We ran DFT (PBEsol) on Na_Hf in tetragonal strontium hafnate (x_Na = 12.5%) and found that its total spin moment m_s of the cell is 2.998 Bohr magnetons and its highest spin moment of any atom is 0.311 Bohr magnetons.